DFT results

formula	space group	method	calculated VBM–CBM gap [eV]	experiment
PbS	P2$_1$/m	HSE06	1.23	PbS (phase not stated): band gap = 0.4 eV (298 K, depends on assumed effective masses, p-n junction measurements)
UYSi$_2$O$_8$	I$\bar{4}$m2	HSE06	3.17	-
PdB$_2$F$_8$	C2/m	r²SCAN+rVV10	2.38	-
VAlAc$_3$S$_7$	P6$_3$	r2SCAN	1.73	-